First-principles data

CuK2O6Os in #139 / r2SCAN+U / largest atom-resolved magnetic moment 0.73 Bohr magnetons / Js 0.00 T / E(lowest non-FM order) − E(FM) -34.6 meV per magnetic atom
Ag2CdSiTe4 in #82, temperature: 600, bands: hse06, carriers: holes, doping: 19 / strained cells' levels (r2SCAN, without spin-orbit coupling) / valence-band deformation potential 2.3 eV
F7O4Tb5 in #39 / r2SCAN (remark: 4f moments left out) / net spin moment 0.00 μB/atom
TiV2O7 in Cc / r2SCAN+U / ε_inf 4.81
MgO6Sr2Te in #12 / r2SCAN / enthalpy of formation -2.55 eV/atom
Cu4Si3O8 in R-3m / r2SCAN+U / computed minimum direct energy gap 2.19 eV
Laves phase Ir3Mg2Si / r2SCAN / enthalpy of formation -0.56 eV/atom
Ho3Tm2S6 in C2/m / linear response in r2SCAN / dimensionless e-ph coupling constant 0.42
PSSi in #52 / r2SCAN / computed minimum direct energy gap 2.65 eV
TaFe2Ru9Ga6 in P-31m, (10-10) surface / r2SCAN / surface energy 2.14 J/m^2
ordered Cs2Te1.5Se0.5S in #1 / r2SCAN+rVV10 / crystal density 4.54 g/cm³ / decomposition energy (negative if stable) 14 meV per atom / atomisation energy per atom 2.95 eV/atom
Ag3In2Sc in #194 / r2SCAN / crystal density 8.31 g/cm³ / decomposition energy (negative if stable) 57 meV per atom / atomisation energy per atom 3.11 eV/atom / N(EF) 0.42 per eV per atom
Cu2O4SnZn in #12 / HSE06 / average volume per atom 12.5 Å3/atom
Ba4PtTe in #166 / r2SCAN+rVV10 / enthalpy of formation -0.97 eV/atom
Co2Ni in #139 / r2SCAN / crystal density 9.14 g/cm³ / decomposition energy (negative if stable) 28 meV per atom / atomisation energy per atom 4.67 eV/atom / N(EF) 0.77 per eV per atom
V2Mo in P-3m1, spin-orbit: if heavy / linear response in r2SCAN / dimensionless e-ph coupling constant 0.57
anti-ThCr2Si2-type BiLa2O2 / r2SCAN / 633 nm reflectivity contrast between light polarizations 21 points / imaginary part of the interband dielectric function averaged over 800–2500 nm 0.3 / average C_abs/V of a small sphere in water (λ = 700–1350 nm) 28.1 μm² per μm³ / average C_abs/V of a small sphere in water (λ = 400–700 nm) 6.0 μm² per μm³
Ge3Mg3S2Se4 in #164 / HSE06+D3 / computed energy gap 0.57 eV
AuCl in #141 / r2SCAN / computed energy gap 2.17 eV
ordered BeSe0.5S0.5 in #112 / r2SCAN / ε∞ (r2SCAN) 5.27
Fe2Mo3O8 in P63mc / r2SCAN / enthalpy of formation -1.89 eV/atom
orthorhombic GeN2Zn, temperature: 300 / Boltzmann equation in r2SCAN / isotropic average of the lattice thermal conductivity at room temperature at the r2SCAN level 64.4 W m⁻¹ K⁻¹ / smallest eigenvalue of the κL tensor at room temperature (r2SCAN-BTE) 62.44 W m⁻¹ K⁻¹ / highest-to-lowest directional ratio of lattice thermal conductivity κl at room temperature obtained by solving the BTE with r2SCAN force constants 1.09 / average relative linewidth ⟨Γ/ω⟩ at room temperature from the r2SCAN phonon Boltzmann equation 0.72 % / off-diagonal fraction κOD/κL at room temperature (BTE, r2SCAN) 0.31 %
LN-type O3TiZn / HSE06, on the structure from r2SCANh, of the electrons alone, at long wavelengths / refractive index from the HSE06 hybrid functional 2.227 / HSE06 birefringence 0.128
Cs3TlI4 in Im-3m, (310) surface / r2SCAN+rVV10 / surface energy 0.28 J/m^2